DFT results

Formula; Symmetry; System; expt.; Theory; Remark; Result
In2PbCaNa4SeS7; Pm, No. 6; neutral In vacancy, in the indium-rich limit; -; DFT (r2SCAN); -; formation energy 3.8 eV
Pd5Ni6Ge6 (001) surface; Cmm2, No. 35; -; -; the study of adsorption in HSE06+D4 (starting from r2SCAN's structures); on one of two sides that nearly tie; adsorption energy of CO by HSE06+D4 -1.02 eV
Mo2HfMnMg2Ba6O18; I4/mmm, No. 139; -; -; r2SCAN+U; -; volume 13 Å³ per atom
Nb3NiF18; P-1, No. 2; -; -; r2SCAN+rVV10; -; "shear modulus 15 GPa; Young's modulus 37 GPa"
NiSrO3; Pnma, No. 62; element: O; -; DFT (r2SCAN); -; energy of a vacancy of O in a face 1.90 eV
Ni2Hg2O7; Fd-3m, No. 227; -; -; DFT (r2SCAN); -; formation energy -0.5 eV per atom
Zn15MnGe16SbAs24P7; P1, No. 1; -; -; DFT (r2SCAN); -; bulk modulus 71 GPa
α-MoO3; Pnma; -; formation enthalpy = -745 kJ/mol (orthorhombic, 298 K); r2SCAN+U; -; formation energy -1.8 eV per atom
Nb3CsO8; Cmcm, No. 63; -; -; DFT (r2SCAN); -; "shear modulus 16 GPa; Young's modulus 44 GPa"
GaBeCuSrSe4; P31, No. 144; -; -; hybrid DFT (HSE06); -; theoretical band gap 2.7 eV
Ni3B; Pnma; (011) surface, no spin; -; r2SCAN+rVV10; -; work function 4.9 eV
SnCe7O16; Fm-3m, No. 225; -; -; DFT (r2SCAN); -; formation energy -3.4 eV per atom
BaCu9Al4; I4/mcm; -; -; r2SCAN, for its lowest face; -; "surface energy 1.24 J/m²; work function 2.91 eV"
Mn7Ge4; P63/mmc; -; -; DFT (r2SCAN); the magnetic order is undecided; "largest atomic moment 3.82 μB; magnetisation 0.64 T; size of the spin polarisation at Fermi level 35 %; lead of parallel spins over the best other order -34 meV per magnetic atom"
AuPdSi; P-62m, No. 189; -; -; r2SCAN+rVV10; -; "density 12.07 g/cm³; energy above competing phases 96 meV/atom; cohesive energy 4.61 eV/atom; states at Fermi level 0.34 per eV per atom"
Li3VSe4; P-43m; -; -; r2SCAN+rVV10; -; formation energy -1.1 eV per atom
CuNaS2 (100) surface; C2/m, No. 12; -; -; DFT (r2SCAN); -; surface energy 0.3 J/m²
Ba2Sn; Pnma; elements: metals; -; r2SCAN+rVV10; -; energy of the cheapest swap of two unlike atoms 3.35 eV
HfCs12SiTe2F16; Cmmm, No. 65; -; -; r2SCAN+rVV10; -; "shear modulus 10 GPa; Young's modulus 25 GPa"
Mn8Ge; I4/mmm, No. 139; -; -; DFT (r2SCAN); -; bulk modulus 79 GPa
La4K4Cs8H3F21; P-1, No. 2; -; -; an estimate of Ce³⁺'s light (r2SCAN+U ΔSCF and a learned potential's force constants, scaled to measurement); -; estimated energy of Ce³⁺'s 5d-4f emission 1.94 eV
Ga4InSb5; R3m, No. 160; -; -; r2SCAN+rVV10; -; "density 5.60 g/cm³; energy above competing phases 15 meV/atom; cohesive energy 3.05 eV/atom"
Pt4Hf3ScGe4; P-43m, No. 215; neutral Hf vacancy, in the hafnium-rich limit; -; DFT (r2SCAN); -; formation energy 4.4 eV
Ra3Pb6Te2Se7; P-31m; (2-1-11) surface; -; r2SCAN+rVV10; -; surface energy 0.4 J/m²